Computed values

Compound & Symmetry & Case & Functional & Remark & ¹⁷O hyperfine coupling (Axx + Ayy + Azz)/3 [MHz] & Anisotropic ¹⁷O hyperfine coupling constant b (A∥ = a + 2b) [MHz] \\
\hline
alpha-Al₂O₃ & - & magnesium-on-aluminum substitution neighboring a carbon-on-aluminum substitution, charge -1, spin 1/2, about C1 symmetry, nucleus: O with 1 C at 1.40 Å and 3 Al at 1.93 to 2.23 Å, 1.4 Å from the atom with the most spin & r2SCAN on HSE06 geometries & in a test radical the isotropic part was over 25% off the all-electron value & -43.3 & -12.2 \\
HfO₂ & Pca2₁, no. 29 & tantalum-on-hafnium substitution, charge -2, spin 1/2, about C1 symmetry, nucleus: O with 1 Ta at 2.06 Å and 2 Hf at 2.12 to 2.13 Å, 2.06 Å from the atom with the most spin & r2SCAN on HSE06 geometries & this charge is never the stable one; the electron may be partly the host's own; in a test radical the isotropic part was over 25% off the all-electron value & -4.74 & -3.88 \\